Crystal, Space group, Method, Bulk modulus K [GPa]
K2PrSbS4, No. 8, r2SCAN+rVV10, 38
LiZrPtIn, No. 216, DFT-r2SCAN, 131
CsRh2P2, No. 139, DFT-r2SCAN, 61
Na3N, Pnma, DFT-r2SCAN, 23